Simulation summary

| compound | symmetry | theory | result |
|---|---|---|---|
| BaSrTiRuO₆ | F4̄3m, No. 216 | r²SCAN+D3(BJ) | net spin moment 0.20 Bohr magnetons per atom |
| Mn4Co5 | I4/mmm | r2SCAN | ΔEf -0.12 eV/atom |